According to optB88-vdW on rev-vdW-DF2 geometries, an ordered monolayer of the carboxylic acid C7H6O2 (R-COOH → RCOO* + ½ H2, R = phenyl) on Pt(111) (clean surface) (5 molecules per nm², 2 per cell) (remark: not checked against measurements; noisy by about 0.05 eV) has a surface work function prior to functionalisation of 5.98 eV.

At the r2SCAN+rVV10 on rev-vdW-DF2 geometries level, an ordered monolayer of the phosphonic acid C6H7O3P (R-PO(OH)2 → RPO3* + H2, R = phenyl) on Al(111) (clean surface) (4.15 molecules per nm², 2 per cell) (remark: not checked against measurements) shows a surface work function prior to functionalisation of 4.15 eV.